Computed values

Calculations on Co2Pt2CuNi (Pmn2_1) ((2+2) SL) with PBEsol yield an average distance d_avg from Cu to the 12 nearest atoms of 2.598 angstrom. With PBEsol, we obtain for AgCuNiSn (Pm) ((2+2) SL) an average distance d_avg from Cu to the 12 nearest atoms of 2.752 angstrom and an average distance d_avg from Ni to the 12 nearest atoms of 2.752 angstrom.